DFT results

GeNb2GaSb2 in P-4m2 by PET-OMat-S (machine-learned potential) (remark: without LO-TO splitting) → highest optical phonon frequency at Γ 221 1/cm